Calculated properties

Boltzmann equation in r²SCAN+rVV10 run on Sn2AgLiSi3As6 [I222, no. 23], temperature: 300 finished: lattice thermal conductivity (κxx + κyy + κzz)/3 at 300 K (r2SCAN, BTE) = 1.88 W/(m K), smallest eigenvalue of the κL tensor at 300 K (r2SCAN-BTE) = 1.78 W/(m K), max-to-min anisotropy ratio of the phonon thermal conductivity at 300 K from r²SCAN BTE calculations = 1.12, average phonon broadening relative to mode frequency at 300 K from the BTE with the r2SCAN functional = 1.52 %, coherence fraction κC/(κP + κC) at 300 K from r2SCAN BTE calculations = 8.00 %
Boltzmann equation in r²SCAN run on Sr4Ba2Ge3N4 [Ccce, no. 68], temperature: 300 (remark: without scattering by electrons; metallic, and in good metals electrons carry most of the heat; the lattice part leaves out scattering by electrons, so may be too high) finished: lattice thermal conductivity (κxx + κyy + κzz)/3 at 300 K (r2SCAN, BTE) = 1.56 W/(m K), smallest eigenvalue of the κL tensor at 300 K (r2SCAN-BTE) = 1.03 W/(m K), max-to-min anisotropy ratio of the phonon thermal conductivity at 300 K from r²SCAN BTE calculations = 1.79
Boltzmann equation in r²SCAN run on Al2GeO5 [C2/c, no. 15], temperature: 300 finished: lattice thermal conductivity (κxx + κyy + κzz)/3 at 300 K (r2SCAN, BTE) = 15.53 W/(m K), minimum over directions of the r2SCAN lattice thermal conductivity (LTC) at 300 K = 14.6 W/(m K), max-to-min anisotropy ratio of the phonon thermal conductivity at 300 K from r²SCAN BTE calculations = 1.16, average phonon broadening relative to mode frequency at 300 K from the BTE with the r2SCAN functional = 1.10 %, coherence fraction κC/(κP + κC) at 300 K from r2SCAN BTE calculations = 3.77 %
Boltzmann equation in r²SCAN run on NaCoGe2O6 [Cm], temperature: 300 finished: lattice thermal conductivity (κxx + κyy + κzz)/3 at 300 K (r2SCAN, BTE) = 11.29 W/(m K), mean fractional phonon linewidth ⟨Γ/ω⟩ at T = 300 K from r²SCAN = 1.5 %, coherence fraction κC/(κP + κC) at 300 K from r2SCAN BTE calculations = 3.56 %
Boltzmann equation in r²SCAN+rVV10 run on WSeS [P-6m2, no. 187], temperature: 300 finished: lattice thermal conductivity (κxx + κyy + κzz)/3 at 300 K (r2SCAN, BTE) = 76.13 W/(m K), mean relative phonon linewidth at 300 K (dispersion-corrected r2SCAN) = 0.2 %, coherence fraction κC/(κP + κC) at 300 K from r2SCAN BTE calculations = 0.10 %
Boltzmann equation in r²SCAN run on MgHfB2O6 [R-3, no. 148], temperature: 300 finished: lattice thermal conductivity (κxx + κyy + κzz)/3 at 300 K (r2SCAN, BTE) = 9.24 W/(m K), smallest eigenvalue of the κL tensor at 300 K (r2SCAN-BTE) = 7.77 W/(m K), max-to-min anisotropy ratio of the phonon thermal conductivity at 300 K from r²SCAN BTE calculations = 1.28, average phonon broadening relative to mode frequency at 300 K from the BTE with the r2SCAN functional = 1.22 %, coherence fraction κC/(κP + κC) at 300 K from r2SCAN BTE calculations = 2.94 %
Boltzmann equation in r²SCAN run on Mn2HgS3 [P3m1, no. 156], temperature: 300 (remark: without scattering by spins) finished: lattice thermal conductivity (κxx + κyy + κzz)/3 at 300 K (r2SCAN, BTE) = 1.72 W/(m K), minimum over directions of the r2SCAN lattice thermal conductivity (LTC) at 300 K = 0.37 W/(m K), κL,max/κL,min (r2SCAN, 300 K) = 6.4
Boltzmann equation in r²SCAN+rVV10 run on Sn4GaInK2 [Cc, no. 9], temperature: 300 finished: lattice thermal conductivity (κxx + κyy + κzz)/3 at 300 K (r2SCAN, BTE) = 1.29 W/(m K), smallest eigenvalue of the κL tensor at 300 K (r2SCAN-BTE) = 1.18 W/(m K), max-to-min anisotropy ratio of the phonon thermal conductivity at 300 K from r²SCAN BTE calculations = 1.21, average phonon broadening relative to mode frequency at 300 K from the BTE with the r2SCAN functional = 2.63 %, coherence fraction κC/(κP + κC) at 300 K from r2SCAN BTE calculations = 12.22 %
Boltzmann equation in r²SCAN+rVV10 run on PtPbS3 [Pnma, no. 62], temperature: 300 finished: lattice thermal conductivity (κxx + κyy + κzz)/3 at 300 K (r2SCAN, BTE) = 3.75 W/(m K), smallest eigenvalue of the κL tensor at 300 K (r2SCAN-BTE) = 1.25 W/(m K), max-to-min anisotropy ratio of the phonon thermal conductivity at 300 K from r²SCAN BTE calculations = 6.61, average phonon broadening relative to mode frequency at 300 K from the BTE with the r2SCAN functional = 1.40 %, coherence fraction κC/(κP + κC) at 300 K from r2SCAN BTE calculations = 3.00 %
Boltzmann equation in r²SCAN+rVV10 run on InC3Te [P-6m2, no. 187], temperature: 300 (remark: without scattering by electrons) finished: lattice thermal conductivity (κxx + κyy + κzz)/3 at 300 K (r2SCAN, BTE) = 134.68 W/(m K)
Boltzmann equation in r²SCAN run on Cd4SeS3 [I-42m], temperature: 300, grain: 50 finished: lattice thermal conductivity (κxx + κyy + κzz)/3 at 300 K (r2SCAN, BTE) = 8.63 W/(m K), smallest eigenvalue of the κL tensor at 300 K (r2SCAN-BTE) = 8.62 W/(m K), max-to-min anisotropy ratio of the phonon thermal conductivity at 300 K from r²SCAN BTE calculations = 1.01, average phonon broadening relative to mode frequency at 300 K from the BTE with the r2SCAN functional = 1.62 %, coherence fraction κC/(κP + κC) at 300 K from r2SCAN BTE calculations = 1.33 %, r2SCAN orientationally averaged lattice thermal conductivity κ_lat for 50 nm grains at 300 K = 2.6 W/(m K)
Boltzmann equation in r²SCAN run on Be2SiO4 [I-42d], temperature: 300 finished: lattice thermal conductivity (κxx + κyy + κzz)/3 at 300 K (r2SCAN, BTE) = 85.16 W/(m K), minimum over directions of the r2SCAN lattice thermal conductivity (LTC) at 300 K = 84.3 W/(m K), max-to-min anisotropy ratio of the phonon thermal conductivity at 300 K from r²SCAN BTE calculations = 1.02, average phonon broadening relative to mode frequency at 300 K from the BTE with the r2SCAN functional = 0.31 %, coherence fraction κC/(κP + κC) at 300 K from r2SCAN BTE calculations = 0.73 %